| Crystal | Symmetry | Case | Functional | Remark | Result |
|---|---|---|---|---|---|
| the gas-phase ligand exchange SiF4 + SiH(CH3)3 → SiHF3 + SiF(CH3)3 | - | - | PBE0-D3(BJ)//ωB97X-D3(BJ) | not checked against measurements | reaction enthalpy at 298 K -10.2 kJ/mol |
| solid Cr(C10H12O)(CO)3 (C10H12O has SMILES OC1CCCc2ccccc21) | - | crystal of discrete molecules packed in P21/c, 8 f.u. in the primitive cell | r2SCAN-D4//rev-vdW-DF2 | the same calculation in rev-vdW-DF2 missed its lab check on differences between like compounds | static sublimation energy (no vibrations) 125.5 kJ/mol; sublimation enthalpy at 298 K (estimated as the static energy minus 2RT) 120.5 kJ/mol; D4 dispersion part of the static sublimation energy 62.4 kJ/mol |
| Al2O3/Si(001) stack | - | Al atom (bonded to 4 O at 1.72 to 1.90 Å; 3.2 Å from the defect's centre; 5.9 Å into the amorphous Al2O3 from the other interface) at an O vacancy (charge +2; 6.7 Å into the amorphous Al2O3 from the interface) in a stack | HSE | one small model of the interface; includes a wider rearrangement of the stack; atoms move off their sites | intrinsic-atomic-orbital (IAO) charge of Al (ground state) 1.35 e |
| Ga2O3 in the amorphous phase | - | O atom (bonded to 3 Ga at 1.86 to 1.87 Å), sample 5, generated by quenching, no defect introduced | r2SCAN with semicore states | such values missed their lab check; a learned potential made the glass | quadrupole coupling C_Q of ¹⁷O 5.67 MHz |
| 4H-SiC | - | defect pair of Si-site vanadium and Si-site Mg, 4H polytype, charge +1, spin 1, on the hexagonal site of Si and the quasi-cubic site of Si, about Cs symmetry, nucleus: Si with 4 C at 1.85 to 1.88 Å, 1.85 Å from the atom with the most spin, mean of 2 alike | DD-PBE0 on HSE06 geometries | - | net spin on the atom (in its Voronoi cell) 0.005 electrons |
| initially bare Cu2O(111), after replacing 0.8 O per nm² by 2 Cl each | - | removal of one surface atom as CuCl(g), 1.24 nm^2 surface supercell | r2SCAN+rVV10 | not checked against measurements; a rebuilt layer, which a real surface needn't reach; an upper bound; its electronic state is in doubt | removal energy (at the easiest site found, with any ligands taken from the surface) 3.68 eV |
| rhombohedral perovskite LaAlO3 | - | defect pair of H at an interstitial site and La-site Ca, charge 0, C1 symmetry, local vibrational mode: the highest of 3, mainly a stretch of O-H | r²SCAN | rough, as the stretch pulls hard on its neighbours | isotope shift of the harmonic wavenumber (D in place of the defect's H) -870.9 cm-1; harmonic H/D wavenumber ratio (D in place of the defect's H) 1.372; isotope shift of the harmonic wavenumber (¹⁸O in place of ¹⁶O at an O 0.99 Å from the defect's H) -10.8 cm-1 |
| a Ga vacancy near the interface of pseudomorphic Al0.25Ga0.75N on GaN(0001) | - | 4.2 Å into the Al0.25Ga0.75N from interface 1, the Ga face, (0001), of GaN against Al0.25Ga0.75N, at a site bonded to 4 N | TASK | one site in one model; a broken-symmetry spin state; the same calculation in HSE06 missed its lab check | effective correlation energy U (charge 0) 0.86 eV |
| B solute at the Σ9(221)[1-10] STGB in bcc W | - | area per solute atom of 0.90 nm² | r²SCAN | this method missed its lab check | segregation energy from an interstitial site in bulk W (negative if bound) (most stable site) -3.47 eV |
| aqueous cleavage of the Sn-O bond of Sn(CH3)(OH)2-OSn(OH)2CH3 (a cluster model of a tin-oxo resist) by HF with H3O⁺ | - | with 3 extra waters treated explicitly, 1 mol L⁻¹ preassembled etchant, metal first coordinates the incoming group | ωB97M-V/SMD//B3LYP-D4 | this method missed its lab check; the vibrations don't confirm a saddle; includes the metal's uptake of water; the metal may hold too few waters; forms with a further bridge, which can be much lower, were left out | Gibbs energy of the first transition state relative to the separated reactants (Sn-F forms and H transfer, 25 °C) -52.1 kJ/mol |
| Al–N(CH3)2 bond scission in surface-bound Al(N(CH3)2)3, yielding Al(N(CH3)2)2* and N(CH3)2*, on Al/Ni-terminated NiAl(110) with a coadsorbed CO layer of 8.5 per nm² | - | cell cross-section 1.64 nm^2 | RPBE//rev-vdW-DF2 | the surface itself rearranges; the reactant is unbound in this method, so this means little | activation barrier from the adsorbed reactant 2.28 eV |
| gaseous CH3CF=CH2 | - | name: 2-fluoropropene | binary-encounter-Bethe (BEB) theory on G0W0 levels//ωB97X-D3(BJ) | not checked against measurements | total electron-impact ionization cross section at 12 eV 0.238 Å²; total electron-impact ionization cross section at 15 eV 0.700 Å²; total electron-impact ionization cross section at 20 eV 2.31 Å²; total electron-impact ionization cross section at 30 eV 5.09 Å²; total electron-impact ionization cross section at 50 eV 7.68 Å²; total electron-impact ionization cross section at 70 eV 8.44 Å² |
| GaP | F-43m | Zn_i at the Ga core of the Lomer edge dislocation, Burgers vector 1/2⟨110⟩, line along ⟨110⟩, glide plane (001), core structure: 5/7 ring, one defect per 15.4 Å of line | r²SCAN | not checked against measurements; the crystal between the cell's cores is strongly sheared | transition level above the bulk valence band (+2/0, at the core) 0.76 eV; transition level above the bulk valence band (+2/0, in the bulk) 0.95 eV |
| oxygen vacancy near the Al2SiO5/GaN(0001) interface | - | 0.8 Å into amorphous Al2SiO5 from interface 1 (Ga face, (0001), of GaN) | TASK | one site in one model; shallow levels aren't counted; a lower structure may be missing | stable charge with the Fermi level at the VBM of GaN 2 e; stable charge with the Fermi level at the CBM of GaN 0.00 e |
| the reaction SiH2I2* → SiH2I* + I* on Co/Si-terminated CoSi(100) precovered with 8.5 Cl per nm² | - | 1.17 nm² cell | harmonic transition-state theory on RPBE//rev-vdW-DF2 | the surface itself rearranges; the layer rearranges into a higher form than its reference, and a lower one may exist; the saddle has no imaginary mode on a rigid slab; the barrier may be too low, as DFT didn't follow the whole path | log10 of the backward rate constant in s⁻¹ (300 °C, per site at unit coverages) 4.6 |
| CF4 on the 2×1 reconstructed Ge(100) surface terminated by one Cl per dimer atom | - | non-dissociative adsorption, θ = 0.78 nm⁻² | RPBE-D3//r2SCAN+rVV10 | not checked against measurements | adsorption energy (negative if bound) -0.08 eV |
| amorphous InGaZnO_x (In/Ga/Zn molar ratio 3/1/1) | - | Zn atom (bonded to 6 O; 3.56 Å from the defect) at an O vacancy (charge +2; the missing O was bonded to 2 In and 2 Zn; nearest metals Zn at 2.2 Å, In at 2.5 Å, Zn at 2.6 Å, In at 2.7 Å and Zn at 3.6 Å) | LAK on r2SCAN geometries | such values missed their lab check; a learned potential made the glass | quadrupole coupling C_Q of ⁶⁷Zn 15.3 MHz |
| bare zinc-blende ZnS(110) | - | O atom (bonded to C, and to Zn of the surface; accepting an H bond from O) of intact adsorbed acetylacetone (enol), adsorbate coverage of 0.82 per nm² | r2SCAN+rVV10 | - | bond length O-C 1.27 Å; bond length O-Zn (to the surface) 2.13 Å; hydrogen-bond length from H to its acceptor (accepted from O) 1.59 Å; height above the adsorbate-free surface's top heavy atom 1.3 Å |
| Ca4Ti3O10 member of the Ruddlesden-Popper homologous series | - | (001) film at +2% biaxial strain, space group Pc | GGA-PBEsol | not checked against measurements; the Ruddlesden-Popper cell can't hold tilts that may lower it | lowest zone-center optical phonon (34-atom cell, no LO-TO splitting) 63 cm-1; highest zone-center optical phonon (34-atom cell, no LO-TO splitting) 782 cm-1 |
| splitting of CH3OH* into CH3* and OH* on the silicon-terminated (021) face of ZrSi2 (c the shortest axis, b the longest) | - | - | r2SCAN+rVV10//rev-vdW-DF2 | the same calculation in rev-vdW-DF2 missed its lab check; a lower path, on which other bonds change too, may exist | activation barrier from the adsorbed reactant 1.37 eV; energy of the transition state relative to the gas-phase reactant 0.57 eV |
| ferroelectric LiNbO3 | R3c | Gd on Nb's site | G0W0 from r2SCAN + r2SCAN relaxation energies | the host's gap is unsure; the carriers probably lie mostly on the host's atoms; not converged with the cell's size; not checked against measurements; 4f levels left out | transition level above valence band (+4/+2) 1.13 eV; transition level above valence band (+2/-2) 1.35 eV |
| HI* on Mo3Si(110) (Si-terminated) with 5.9 I per nm² pre-adsorbed | - | cell cross-section 1.35 nm^2 | rev-vdW-DF2 | - | I-H bond length within the adsorbate 1.64 Å |
| amorphous SiO2 with 4.1 OH groups/nm² | - | O atom (in a molecule with no bond to the surface; bonded to C; accepting 2 H bonds from O) of intact adsorbed HCHO, adsorbate coverage of 0.69 per nm² | r2SCAN ΔSCF on r2SCAN+rVV10 geometries | not checked against measurements; one small patch, and a learned potential made the glass; the surface is metastable, as it has a lower form; at best metastable, as a reacted form is lower | initial-state part of the O 1s shift (relative to O bonded to C in gaseous HCHO) 1.58 eV |
| TiN (100) (bare starting surface, added oxygen coverage 8.4 nm⁻²) | - | recoil ejection of N from the surface, PKA: N with 3 N–Ti bonds to the surface, depth from topmost atom: 2.26 Å, E_PKA = 10.14 eV, direction: outward normal, cell: 0.71 nm², temperature: 0 K, one trajectory | r2SCAN molecular dynamics | - | magnetic moment within the N's atomic spheres (at 93.38 fs) 1.81 μB; magnetic moment within the N's atomic spheres (at 118.64 fs) 1.89 μB; magnetic moment within the N's atomic spheres (at 138.29 fs) 1.91 μB; magnetic moment within the N's atomic spheres (at 157.94 fs) 1.92 μB |